Calculated properties

* perovskite SrTiO3 with 1 Y for Ti and 1 Ta for Ti in 8 formula units, lowest arrangement found, stress-free, space group P1: r2SCAN+rVV10 (remark: not checked against measurements) mean bond length of Sr 2.703 Å, shortest bond of Sr 2.473 Å, effective coordination number of Sr 9.8, largest displacement of Sr from its ideal site 0.23 Å, mean bond length of Ti 1.941 Å, shortest bond of Ti 1.815 Å